Computed values

Cr7W6 (No. 166) / PBE (remark: doubtful: the average over energy may be far from the value at the Fermi level itself, and can even change the other way) / near-Fermi-level density of states (DOS, window half-width ≈ 0.4 eV): 1.064 states/eV per atom
HfMn2 (P63/mmc), +2% biaxial strain in the (11-20) plane / LAK / near-Fermi-level density of states (DOS, window half-width ≈ 0.4 eV): 1.066 states/eV per atom
MoW2NbS8 (No. 156) / GFN1-xTB (tight binding) (remark: doubtful: it relaxed to a cell whose proportions differ from the given one's by over 8%) / near-Fermi-level density of states (DOS, window half-width ≈ 0.4 eV): 0.260 states/eV per atom
VTaS5 (No. 65) / LAK / near-Fermi-level density of states (DOS, window half-width ≈ 0.4 eV): 0.538 states/eV per atom
MoTiP (No. 31) / optB86b-vdW / near-Fermi-level density of states (DOS, window half-width ≈ 0.4 eV): 0.579 states/eV per atom
Al6CuAg2NiCo2 (No. 25) / LDA / near-Fermi-level density of states (DOS, window half-width ≈ 0.4 eV): 0.399 states/eV per atom / spin polarization near the Fermi level: -1.46 % / largest on-site spin moment: 0.198 μ_B
MoNbN2 (No. 8), biaxially strained by +2% in the (001) plane, cell otherwise fixed / PBEsol / near-Fermi-level density of states (DOS, window half-width ≈ 0.4 eV): 0.395 states/eV per atom / strain energy: 20.46 meV/atom / average in-plane stress (tensile positive): 15.97 GPa
Zn6HfSrGe3 (No. 174), under biaxial strain of +0.8% in the (0001) plane / PBE / near-Fermi-level density of states (DOS, window half-width ≈ 0.4 eV): 0.252 states/eV per atom
Zr3HfN4 (No. 12), uniaxially strained by -1.2% along [100] / PBEsol / near-Fermi-level density of states (DOS, window half-width ≈ 0.4 eV): 0.307 states/eV per atom / strain energy: 1.890 meV/atom / σ (uniaxial, tension positive): -4.607 GPa
Ge3C2S2 (No. 143) / PBEsol / near-Fermi-level density of states (DOS, window half-width ≈ 0.4 eV): 0.192 states/eV per atom
Ag3InO2 (No. 67) / r2SCAN / near-Fermi-level density of states (DOS, window half-width ≈ 0.4 eV): 0.109 states/eV per atom
Ta3AlC2 (P63/mmc), +2% biaxial strain in the (0001) plane / RPBE / near-Fermi-level density of states (DOS, window half-width ≈ 0.4 eV): 0.266 states/eV per atom
In4AuNi7 (No. 187), P = 12 GPa / PBEsol / near-Fermi-level density of states (DOS, window half-width ≈ 0.4 eV): 0.614 states/eV per atom
IrCS4 (No. 14), uniaxially strained by -1.5% along [100] / PBEsol / near-Fermi-level density of states (DOS, window half-width ≈ 0.4 eV): 0.134 states/eV per atom / strain energy: 1.758 meV/atom / σ (uniaxial, tension positive): -2.038 GPa
V2WHfO8 (No. 65), antiferromagnetic order between adjacent (110) planes / LDA / near-Fermi-level density of states (DOS, window half-width ≈ 0.4 eV): 0.553 states/eV per atom / largest on-site spin moment: 1.457 μ_B
Mo2WN3 (No. 164) / vdW-DF-cx / near-Fermi-level density of states (DOS, window half-width ≈ 0.4 eV): 0.461 states/eV per atom
NbW3O8 (P2/m), on the lattice of NbTi3O8 / PBE / near-Fermi-level density of states (DOS, window half-width ≈ 0.4 eV): 0.568 states/eV per atom
Ta5HfN6 (No. 162) / LDA / near-Fermi-level density of states (DOS, window half-width ≈ 0.4 eV): 0.298 states/eV per atom
Al9Co2 (No. 14) / r2SCAN+rVV10 / near-Fermi-level density of states (DOS, window half-width ≈ 0.4 eV): 0.251 states/eV per atom
platinum diantimonide (No. 164) / PBEsol / near-Fermi-level density of states (DOS, window half-width ≈ 0.4 eV): 0.484 states/eV per atom
HfTaC2 (Cm) / PBEsol / near-Fermi-level density of states (DOS, window half-width ≈ 0.4 eV): 0.260 states/eV per atom
Mn3Cd2MgTe6 (No. 123), P = 3 GPa / PBEsol / near-Fermi-level density of states (DOS, window half-width ≈ 0.4 eV): 0.407 states/eV per atom / spin polarization near the Fermi level: -12.65 % / largest on-site spin moment: 4.014 μ_B
CsCl-type MnHg (Pm-3m) / PBE / near-Fermi-level density of states (DOS, window half-width ≈ 0.4 eV): 0.608 states/eV per atom / largest on-site spin moment: 3.817 μ_B [experimental value: ordered moment = 3.7 μB (powder, for Mn, neutron diffraction)]
Ni4B3 (C2/c), -2% biaxial strain in the (100) plane / PBE / near-Fermi-level density of states (DOS, window half-width ≈ 0.4 eV): 0.448 states/eV per atom / strain energy: 7.820 meV/atom / average in-plane stress (tensile positive): -7.602 GPa
SnMn3O (No. 115) / PBE / near-Fermi-level density of states (DOS, window half-width ≈ 0.4 eV): 0.773 states/eV per atom / largest on-site spin moment: 3.715 μ_B
Mo2WNbSe8 (No. 25) / PBE+D3(BJ) (remark: doubtful) / near-Fermi-level density of states (DOS, window half-width ≈ 0.4 eV): 0.262 states/eV per atom
SnMo6S8 Chevrel phase, biaxially strained by +1.6% in the (10-10) plane, cell otherwise fixed / PBEsol (remark: doubtful) / near-Fermi-level density of states (DOS, window half-width ≈ 0.4 eV): 0.480 states/eV per atom
W5GeSi9 (No. 44), ε = -3.6% along [010], all other strain components zero / PBE / near-Fermi-level density of states (DOS, window half-width ≈ 0.4 eV): 0.153 states/eV per atom
YCu4Al8 (I4/mmm) / rSCAN / near-Fermi-level density of states (DOS, window half-width ≈ 0.4 eV): 0.241 states/eV per atom
ReMoS2Te2 (No. 44) / PBE / near-Fermi-level density of states (DOS, window half-width ≈ 0.4 eV): 0.408 states/eV per atom
BiSbSe2 (No. 156), in the unit cell of BiSbTe2 / PBE+D3(BJ) / near-Fermi-level density of states (DOS, window half-width ≈ 0.4 eV): 0.159 states/eV per atom
Cu7MnSb4 (No. 38), uniaxially strained by -2% along [001] / PBE / near-Fermi-level density of states (DOS, window half-width ≈ 0.4 eV): 0.395 states/eV per atom / spin polarization near the Fermi level: -14.70 % / largest on-site spin moment: 3.121 μ_B / strain energy: 2.117 meV/atom / σ (uniaxial, tension positive): -1.972 GPa